orthorhombic KCeAgS$_3$ [Cmcm, No. 63] / r2SCAN+rVV10 / number of 3p electrons per potassium atom in filled states: 6.0 / occupied K 3p band center relative to the valence band maximum: -12.96 eV / number of 4d electrons per silver atom in filled states: 9.8 / occupied Ag 4d band center relative to the valence band maximum: -3.54 eV / number of 5d electrons per cerium atom in filled states: 2.2 / number of 4f electrons per cerium atom in filled states: 1.0
orthorhombic CaMg$_{14}$Al [Amm2, No. 38] / r2SCAN / intensity reflection coefficient at 450 nm: 87 % / intensity reflection coefficient at 550 nm: 88 % / intensity reflection coefficient at 633 nm: 88 % / intensity reflection coefficient at 650 nm: 88 %
orthorhombic TiSe [Pnma, No. 62] / r2SCAN / real permittivity ε′ at 633 nm: 2.9 / dielectric loss factor ε″ at 633 nm wavelength: 16
orthorhombic CrPuS$_3$ [Pnma, No. 62] / HSE06 / calculated bandgap energy: 0.79 eV
tetragonal CaZrZn [I4/mmm, No. 139] / r2SCAN / modulus of the zirconium nuclear quadrupole coupling e²Qq/h: 23.1 MHz / highest Zr NQR frequency: 6.94 MHz / zinc electric field gradient (V$_{zz}$): -0.91 ×10²¹ V/m² / EFG asymmetry parameter η at the Zn site: 0.00 / modulus of the zinc nuclear quadrupole coupling e²Qq/h: 2.68 MHz / highest Zn NQR frequency: 0.803 MHz
triclinic C$_{17}$H$_{11}$BCl$_2$F$_2$N$_2$O$_2$ [P$\bar{1}$, No. 2] / HSE06 / calculated E$_g$^dir: 2.23 eV / calculated fundamental gap including spin–orbit effects: 2.21 eV
monoclinic NiCoMnSe$_3$ [P2$_1$/m, No. 11] / r2SCAN+rVV10 / mean atoms-in-molecules (AIM) charge on Ni: 0.24 e / mean atoms-in-molecules (AIM) charge on Co: 0.50 e / mean atoms-in-molecules (AIM) charge on Mn: 1.02 e / mean atoms-in-molecules (AIM) charge on Se: -0.59 e
Mg5Pt4Au [P4/mmm] / r2SCAN / modulus of rigidity (G): 57.3 GPa / E: 149 GPa / Poisson's ratio (μ): 0.30 / D$_{calc}$: 11.5 g/cm³ / incompressibility K: 125 GPa / universal anisotropy index A^U: 0.94
LaAuAl6 [P4/mmm] / r2SCAN / La 5d contribution to N(E$_F$) in states per eV per La atom: 0.34 / La 4f contribution to N(E$_F$) in states per eV per La atom: 0.14 / Au 5d contribution to N(E$_F$) in states per eV per Au atom: 0.045 / Al 3p contribution to N(E$_F$) in states per eV per Al atom: 0.15
tetragonal CrCoAl$_5$ [P4/mmm, No. 123] / r2SCAN / absorptive part of the interband relative permittivity at 3 eV: 17 / absorptive part of the interband relative permittivity at 5 eV: 12
monoclinic Ba$_2$Al$_2$Ge$_3$ [C2/m, No. 12] / r2SCAN / intensity reflection coefficient at 450 nm: 43 % / intensity reflection coefficient at 550 nm: 41 % / intensity reflection coefficient at 633 nm: 42 % / intensity reflection coefficient at 650 nm: 43 %
monoclinic Ca$_3$MnO$_4$ [C2/m, No. 12] / r2SCAN+U / elastic tensor component C$_{46}$: 5.8 GPa
cubic RhIrIn$_2$ [Fm$\bar{3}$m, No. 225] / r2SCAN (remark: elastically unstable) / D$_{calc}$: 13.1 g/cm³
monoclinic RbRe$_3$Cl$_{10}$ [C2/m, No. 12] / r2SCAN+rVV10 / formation energy: -1.13 eV per atom
orthorhombic Cs$_2$MnTaS$_4$ [Fddd, No. 70] / r2SCAN+rVV10 shifted to the HSE06 gap / calculated absorption edge offset above E$_g$: 0.36 eV / direct absorption edge (α = 10 μm⁻¹): 0.93 eV / coefficient of direct absorption for 589 nm light: 2.0 per μm / ideal PCE at 0.5 μm absorber thickness (direct transitions only): 12.1 %
orthorhombic Ni$_4$InSb [Cmcm, No. 63] / r2SCAN / bare Drude plasma energy: 3.25 eV / smallest principal Drude plasma energy ħω_p: 2.67 eV / lowest volume plasmon energy E$_p$: 15.70 eV / −ε′/ε″ (633 nm): 0.42 / solar absorptance of an opaque sample: 38 % / visible light transmittance of a 10 nm film: 28 %
Ti2TaMo2 [R-3m] / r2SCAN / intensity reflection coefficient at 450 nm: 53 % / intensity reflection coefficient at 550 nm: 53 % / intensity reflection coefficient at 633 nm: 55 % / intensity reflection coefficient at 650 nm: 56 %
YCuGa [C2/m] / r2SCAN / g(E$_F$): 0.46 per eV per atom
orthorhombic CuPtIrS$_4$ [Imma, No. 74] / r2SCAN / number of 3d electrons per copper atom in filled states: 9.7 / occupied Cu 3d band center relative to the valence band maximum: -2.23 eV / number of 5d electrons per platinum atom in filled states: 8.3 / occupied Pt 5d band center relative to the valence band maximum: -4.53 eV / number of 5d electrons per iridium atom in filled states: 7.6 / occupied Ir 5d band center relative to the valence band maximum: -2.97 eV
Ba2Zn(PO4)2 [C2/m] / r2SCAN / electron effective mass for density of states calculations: 0.60 m_e / effective DOS N$_c$ (T = 300 K): 1.2e+19 cm^-3 / CB1–CB2 separation: 1.44 eV / valence-band hole effective mass: 2.2 m_e / valence band DOS mass: 2.5 m_e / valence band effective density of states N$_v$ at 300 K: 9.6e+19 cm^-3
TiAu3 [Pmmn] / r2SCAN / shortest Au–Au bond length: 2.80 Å / d$_{NN}$(Ti–Au): 2.81 Å
orthorhombic Mg$_4$N$_2$S [Cmcm, No. 63] / r2SCAN / volume: 13.2 Å^3/atom
monoclinic GaMoO$_3$ [C2/c, No. 15] / r2SCAN+U / K$_0$: 151 GPa
orthorhombic LaAu$_7$Zn$_5$ [Imm2, No. 44] / r2SCAN / real permittivity ε′ at 633 nm: -16 / dielectric loss factor ε″ at 633 nm wavelength: 19